Sc5NO5 (C2/m) by r2SCAN meta-GGA -> shortest distance between two atoms 2.099 Å
intermetallic Sr2IrGa2 (C2/m) by DFT (PBEsol) -> shortest distance between two atoms 2.505 Å
aluminum vanadium oxide Al2V2O7 (C2/c) by r2SCAN meta-GGA -> shortest distance between two atoms 1.721 Å
indium gallium aluminum antimonide InGa3AlSb5 (Cm) by HSE06 hybrid DFT -> shortest distance between two atoms 2.658 Å
indium aluminum selenide InAlSe2 (C2/c) by HSE06 hybrid DFT -> shortest distance between two atoms 2.398 Å
potassium barium cadmium telluride K2BaCd2Te4 (C2/m) by DFT (PBEsol) -> shortest distance between two atoms 2.761 Å
CaYO2Cl (C2/m) by HSE06 hybrid DFT -> shortest distance between two atoms 2.206 Å
strontium lanthanum silver selenide SrLaAgSe3 (P2_1/m) by DFT (PBEsol) -> shortest distance between two atoms 2.604 Å